{"compound": "Ga4AlP3As2", "space_group": "R3m", "method": "MACE-MPA-0+D3(BJ) (machine-learned potential)", "elastic constant C44 [GPa]": 35.98, "Poisson's ratio (Hill average)": 0.294, "Vickers hardness (empirical estimate) [GPa]": 6.142, "longitudinal speed of sound in a polycrystal [km/s]": 5.697, "transverse speed of sound in a polycrystal [km/s]": 3.079, "elastic Debye temperature [K]": 369.5}
{"compound": "V4MoW3", "space_group": "Fmmm, no. 69", "method": "r²SCAN", "volume [Å³/atom]": 15}